## Co<sub>2</sub>NaB<sub>2</sub> (I4/mmm, tetragonal)
r²SCAN results
crystal density: 4.26 g cm⁻³
decomposition energy (negative if stable): 241 meV atom⁻¹
energy of cohesion: 4.57 eV atom⁻¹
density of states at the Fermi energy: 0.38 per eV per atom

## NaBaPO4 (P3m1)
PBE results
crystal density: 4.14 g cm⁻³
decomposition energy (negative if stable): -8 meV atom⁻¹
energy of cohesion: 5.32 eV atom⁻¹
expt.: NaBaPO4 (phase not stated): density = 4.27 g/cm³ (Eu-doped)

## Cs3MnTe3 (P63/m)
PBE results
crystal density: 3.46 g cm⁻³
decomposition energy (negative if stable): 129 meV atom⁻¹
energy of cohesion: 2.61 eV atom⁻¹
density of states at the Fermi energy: 1.17 per eV per atom

## Pt<sub>5</sub>Sc<sub>2</sub>NpLu<sub>2</sub> (Cmcm, orthorhombic)
r²SCAN results
crystal density: 13.52 g cm⁻³
decomposition energy (negative if stable): 22 meV atom⁻¹
energy of cohesion: 6.22 eV atom⁻¹
density of states at the Fermi energy: 0.62 per eV per atom

## OsKO<sub>3</sub> (Fd-3m, cubic)
r²SCAN results
crystal density: 6.63 g cm⁻³
energy of cohesion: 4.92 eV atom⁻¹

## ZnLi<sub>2</sub>GeO<sub>4</sub> (Pc, monoclinic)
r²SCAN results
crystal density: 4.16 g cm⁻³
decomposition energy (negative if stable): -35 meV atom⁻¹
energy of cohesion: 4.53 eV atom⁻¹

## 1T-NbSe<sub>2</sub>
vdW-DF-cx results
crystal density: 6.60 g cm⁻³
decomposition energy (negative if stable): 30 meV atom⁻¹
density of states at the Fermi energy: 0.56 per eV per atom
expt.: NbSe2 (hexagonal, P63/mmc): density = 6.3 g/cm³ (298 K)

## Mn<sub>2</sub>Y<sub>3</sub>Li<sub>2</sub>Te<sub>8</sub> (R-3m, rhombohedral)
PBE results
crystal density: 4.82 g cm⁻³
decomposition energy (negative if stable): 178 meV atom⁻¹
energy of cohesion: 3.68 eV atom⁻¹
density of states at the Fermi energy: 0.30 per eV per atom

## Fe<sub>2</sub>KF<sub>7</sub> (Immm, orthorhombic)
PBE results
crystal density: 3.07 g cm⁻³
decomposition energy (negative if stable): 1 meV atom⁻¹
energy of cohesion: 4.24 eV atom⁻¹

## MnBr<sub>2</sub> (P-3m1, trigonal)
r2SCAN+U results
crystal density: 4.17 g cm⁻³
decomposition energy (negative if stable): -247 meV atom⁻¹
expt.: density = 4.385 g/cm³ (298 K, specific gravity 25/4 C)

## FeK<sub>2</sub>IO<sub>6</sub> (Fm-3m, cubic)
r2SCAN+U results
crystal density: 4.91 g cm⁻³
decomposition energy (negative if stable): 48 meV atom⁻¹

## Ir<sub>7</sub>Ta (P4/mmm, tetragonal)
r²SCAN results
crystal density: 21.81 g cm⁻³
decomposition energy (negative if stable): 22 meV atom⁻¹
energy of cohesion: 7.58 eV atom⁻¹
density of states at the Fermi energy: 0.68 per eV per atom